Computed values

Q: What does r2SCAN give for LuFe3CoAs12 (R-3)?
A: The magnetization M is 0.0 μ_B/atom.